Q: What does r2SCAN+rVV10 give for OSn (space group Pmn2₁)?
A: The shear modulus is 15 GPa and the Young's modulus is 37 GPa.

Task: estimate the r2SCAN result for the GaPtSn(111) surface (space group F-43m).
Answer: adsorption energy of whole H2O in r2SCAN -0.45 eV

Q: What does r2SCAN+rVV10 give for the ScTe(20-21) surface (space group P6₃/mmc)?
A: The surface energy is 0.8 J/m².

Q: What does HSE06 give for AgS₇SiSm₃ (space group P6₃)?
A: The density is 5.25 g/cm³ and the energy above competing phases is -11 meV/atom.

Q: What does r2SCAN give for HfSbSc (space group I4/mmm)?
A: The shear modulus is 45 GPa and the Young's modulus is 117 GPa.

Q: What does r2SCAN give for BaRu2P2 (space group I4/mmm)?
A: The density is 6.69 g/cm³, the energy above competing phases is -241 meV/atom, the cohesive energy is 5.36 eV/atom and the states at Fermi level is 0.32 per eV per atom.

Task: estimate the HSE06 result for LuO₁₉Ta₇ (space group P-6c2).
Answer: computed band gap 4.8 eV

Q: What does r2SCAN give for K₆O₇Si₂ (space group P2₁/c)?
A: The bulk modulus is 46 GPa.

Task: estimate the r2SCAN result for AgMoO₆P (space group P2₁/c).
Answer: shear modulus 32 GPa and Young's modulus 83 GPa

Q: What does HSE06 give for CsHNO₂P (space group R-3)?
A: The computed band gap is 6.8 eV.

Task: estimate the r2SCAN+U result for Mg₈O₁₆V₅ (space group P1).
Answer: energy of formation -2.8 eV per atom

Task: estimate the r2SCAN result for a V_Al (q = 0) center in chalcopyrite AgAlTe₂.
Answer: change of the net moment by a vacancy 2.45 μB

Q: What does HSE06 give for Ir₇N₁₆W (space group P1)?
A: The computed band gap is 0.4 eV.

Q: What does G₀W₀@r2SCAN (with r2SCAN's spin-orbit coupling added) give for InSb₃Se₆ (space group P2₁/m)?
A: The computed least direct gap by G0W0 with spin-orbit coupling is 0.71 eV and the computed excess of the least direct gap over the band gap by G0W0 with spin-orbit coupling is 0.00 eV.

Q: What does r2SCAN give for NTaTi (space group P-3m1) (rich: N)?
A: The surface energy of the lowest termination of the easiest face at the N-rich limit is 2.12 J/m² and the work function of the lowest termination of the easiest face at the N-rich limit is 3.89 eV.

Q: What does PBEsol give for the Pd₅Ti₃(112) surface (space group P4/mmm)?
A: The work function is 4.1 eV.

Q: What does r2SCAN give for the Ag₂AlSr₂(110) surface (space group Immm) (remark: on (110), N next to Sr, H to Ag and Sr)?
A: The barrier to splitting gaseous NH3 in r2SCAN is 0.09 eV, the barrier to splitting adsorbed NH3 in r2SCAN is 0.83 eV and the transition-state energy for splitting NH3 in r2SCAN is 0.091 eV.

Task: estimate the r2SCAN result for S₂TeY₄ (space group R-3m) (remark: the magnetic order is undecided).
Answer: largest atomic moment 0.04 μB, magnetisation 0.02 T, size of the spin polarisation at Fermi level 49 % and lead of parallel spins over the best other order 3 meV per magnetic atom

Q: What does a fit to the RPA's screening (on r2SCAN's bands) give for CdMgTe₄Zn₂ (space group I-4)?
A: The inverse range of the screening is 1.14 Å⁻¹.

Task: estimate the r2SCAN result for As₂GeTe₄ (space group R-3m).
Answer: net moment 0.0 μB per atom

Task: estimate the PET-MAD, on structures that it relaxed and DFT didn't result for the CoLa₆Pd₂(11-20) surface (space group P-62m) (remark: on the first side of (11−20)).
Answer: barrier to splitting gaseous H2 by a learned potential, which relaxed the structures 0.00 eV

Task: estimate the an optimally tuned hybrid (PBE-based) result for In₂SSe (space group P3m1).
Answer: tuned share of exact exchange at short range 34.5 % and spread of the Wannier function that it's tuned on 5.09 Å²

Task: estimate the r2SCAN+U result for CrNi₁₆O₄₈Sr₁₅ (space group P1).
Answer: volume 12 Å³ per atom

Q: What does r2SCAN+rVV10 give for Mg2O(OH)2 (space group P-3m1)?
A: The energy of formation is -2.2 eV per atom.

Q: What does r2SCAN give for the InNY₃(210) surface (space group Pm-3m)?
A: The work function is 3.2 eV.

Q: What does r2SCAN give for the GaZnZr₆(111) surface (space group Pm-3)?
A: The surface energy is 1.8 J/m².

Task: estimate the r2SCAN+rVV10 result for rock-salt BaTe (space group Fm-3m).
Answer: density 5.08 g/cm³, energy above competing phases -314 meV/atom and cohesive energy 4.46 eV/atom
Experiment gives BaTe (Fm-3m) a density of 5.13 g/cm³ (298 K) and a cohesive energy of 707 kJ/mol (heats of formation).

Q: What does r2SCAN+rVV10 give for Ba₅P₄ (space group Pnma) (remark: without LO-TO splitting)?
A: The top optical phonon is 368 cm⁻¹.

Task: estimate the r2SCAN+rVV10 result for Ba2MgTe3 (space group Pnma).
Answer: computed least direct gap 1.88 eV

Task: estimate the derived from HSE06, and from the study of doping limits (r2SCAN, against HSE06's band edges) result for In2SeS2 (space group P61).
Answer: span between the two doping limits 1.91 eV

Q: What does r2SCAN give for AgAs₂CdLa (space group P3m1)?
A: The volume is 24 Å³ per atom.

Task: estimate the r2SCAN result for a V_Ga (q = 0) center in Ga₂MgPd₃ (space group P-3m1) (Ga-rich conditions).
Answer: defect formation energy 0.7 eV